- Rb$_{2}$HOCl (010) surface (P2$_{1}$/m), film thickness 6.6 Å: DFT (LDA) (remark: doubtful: it includes the strain energy of another functional's geometry) specific surface energy 0.4 J/m^2
- Mg$_{4}$Pt$_{2}$PdAg (11$\bar{2}$0) surface (R$\bar{3}$m), film thickness 4.5 Å: DFT-HSE06 calculated E$_{gap}$ 0.0 eV
- LaFeSi$_{2}$ (100) surface (Cmcm), film thickness 8.2 Å: optB88-vdW (remark: doubtful) vacuum work function 3.2 eV
- AgSn$_{5}$ (100) surface (Cmmm), film thickness 7.5 Å: DFT-r2SCAN (remark: doubtful) DOS within ~0.2 eV of E$_{F}$ 0.426 states/eV per atom
- Zr$_{4}$Mo$_{3}$WSi$_{4}$ (C2/m): PET-MAD-S 1.6 (machine-learned potential) v$_{t}$ (polycrystal) 3.115 km/s, Debye temperature derived from elastic moduli 401.9 K
- Nb$_{10}$Ge$_{7}$ (P$\bar{3}$1m), neutral missing niobium atom (site 2 of 3), 34-atom supercell: DFT-r2SCAN mean outward NN displacement Δr around the defect -0.106 Å, largest displacement of a host atom 0.117 Å
- Zr5RuFe4 (P4/mmm): MS0 DOS within ~0.2 eV of E$_{F}$ 0.211 states/eV per atom, maximum local spin moment 0.002 μ_B
- Pt3Ni4 (Immm), (010) surface, 8.9 Å film: DFT-PBEsol specific surface energy 2.5 J/m^2
- MgSO4 (I41/amd), (110) surface, 4.7 Å film: HISS calculated direct band gap 7.903 eV
- Ti$_{5}$Ir$_{6}$Zn (Immm): optPBE-vdW (remark: doubtful: it includes the strain energy of another functional's geometry) formation energy -0.8 eV/atom
- La$_{4}$Pt$_{2}$AuPb (Pmm2): DFT-r2SCAN DOS within ~0.4 eV of E$_{F}$ 0.710 states/eV per atom, energy of mixing ΔE$_{mix}$ (reference states: La$_{4}$Au$_{3}$Pb and La$_{4}$Pt$_{3}$Pb, both in space group Pmm2) 9.056 meV atom⁻¹
- RuCu$_{3}$Al$_{4}$ (P4/mmm), neutral missing copper atom (site 2 of 3), 32-atom supercell: r2SCAN+D3(BJ) DOS within ~0.4 eV of E$_{F}$ 0.324 states/eV per atom
- In$_{3}$NPAs (Cm): DFT-PBEsol calculated E$_{gap}$ (HOMO-LUMO) 0.000 eV
- InGa$_{3}$AsSb$_{3}$ (11$\bar{2}$0) surface (R3m), film thickness 6.5 Å: DFT-r2SCAN electron affinity χ 4.5 eV
- CaLaCo$_{4}$ (F$\bar{4}$3m), neutral missing lanthanum atom, 24-atom supercell: DFT-r2SCAN DOS within ~0.4 eV of E$_{F}$ 0.770 states/eV per atom, electron spin polarization in an energy window around E$_{F}$ -60.77 %, net spin magnetization integrated over the cell 21.21 μ_B, maximum local spin moment 1.812 μ_B
- La3Pd (Pnma): SevenNet-l3i5 (machine-learned potential) atomic volume 32 Å³/atom
- WMo3Se2Te6 (Cm): r2SCAN+rVV10 unit-cell parameter a 28.46 Å, unit-cell edge length b 3.481 Å, lattice constant c 6.030 Å
- Sc$_{6}$SnSe$_{5}$ (C2/m): HSEsol DOS within ~0.4 eV of E$_{F}$ 0.442 states/eV per atom
- Mg$_{2}$AgInS$_{4}$ (I$\bar{4}$2m), antimony on the magnesium site, 1 in every 10 substituted: PET-OMat-S (machine-learned potential) substitution energy 3.8 eV
- Cs$_{2}$NbBr$_{2}$I$_{4}$ (C2/m): DFT-r2SCAN atomic volume 42 Å³/atom
- SrAl$_{4}$O$_{7}$ (C2/c), calcium on the strontium site, 1 in every 4 substituted: N12 calculated largest eigenvalue gap in the neighborhood of the Fermi level 4.194 eV, calculated E$_{gap}$ (HOMO-LUMO) 4.194 eV; vs observed: SrAl4O7 (C2/c): optical gap 5.11 eV (powder, doped with 15% Dy3+, combustion synthesis, UV absorption)
- Hf$_{2}$Pt$_{3}$Ni$_{3}$ (P6$_{3}$/mmc), yttrium on the hafnium site (site 2 of 2), 1 in every 12 substituted: DFT-HSE06 DOS within ~0.4 eV of E$_{F}$ 0.126 states/eV per atom
- Rb$_{2}$OsO$_{4}$ (I$\bar{4}$2m): DFT-PBEsol bulk modulus B 16 GPa
- YGa3Al2 (P-3m1), (10-10) surface, 11.7 Å film: r2SCAN+SOC vacuum work function 4.2 eV